Computed values

We ran PBE on a film with its surfaces parallel to the (0001) planes of tungsten silicide (roughly 9 Å in thickness, outermost Si sites occupied by Cu) and found that its density of electronic states g(E) within roughly 0.2 eV on either side of the Fermi level is 0.711 states/eV per atom.

Experiment gives AuCu3 (Pm-3m) a band gap of 0 eV (a metal, no gap). When auricupride (AuCu3) is calculated with PBEsol, the calculated energy gap is 0.0 eV.

We ran r2SCAN on Hf2Zr3AlN6 in C2 and found that its density of electronic states g(E) within roughly 0.4 eV on either side of the Fermi level is 0.218 states/eV per atom.

We ran PBEsol on Co6Pd in C2/m, No. 12 and found that its density of electronic states g(E) within roughly 0.2 eV on either side of the Fermi level is 1.059 states/eV per atom, its DOS spin polarization near E_F is -72.94 % and its largest atomic spin magnetic moment is 1.703 Bohr magnetons.